Computed values

We ran r²SCAN+rVV10 on a short-circuited thin-film capacitor of (001)-oriented P4mm PbTiO<sub>3</sub> contacted by the RuO<sub>2</sub> planes of two SrRuO<sub>3</sub>(001) electrodes (17 cation planes thick, ending in PbO, cubic perovskite SrRuO3 strained to fit the film, abrupt single-domain model, with Ba in place of all the outermost cations at its top interface) (remark: not checked against measurements) and found that its [E(P↑) − E(P↓)]/A is -0.03 J/m2.